Within DFT-r2SCAN, CrAu6Zn2 (space group P-1) is found to have an E_form of -0.13 eV/atom.